Calculated properties

- c-BN, +2% (001) biaxial strain, out-of-plane dimension fixed: RPBE mean electron effective mass 0.40 m_e
- bromargyrite (AgBr): r2SCAN+D3(BJ) mean electron effective mass 0.22 m_e; vs lab value: electron mass = 0.289 m_e (polaron mass, low temperature, cyclotron resonance)
- magnesite (MgCO₃): GLLB-SC mean electron effective mass 2.10 m_e
- HfSiC₂ (P3m1), uniaxial strain ε = +1% along [11̄00]: PBE mean electron effective mass 0.35 m_e
- ordered Cd₀.₅Zn₀.₅S (P4̄m2), under 0.5 GPa: LDA mean electron effective mass 0.13 m_e
- NaAsCO (R3m): r2SCAN mean electron effective mass 0.67 m_e
- BeZn₃S₄ (P4̄3m): PBE mean electron effective mass 0.22 m_e
- ordered In₀.₇₅Ga₀.₂₅P (P4̄3m): LAK mean electron effective mass 0.11 m_e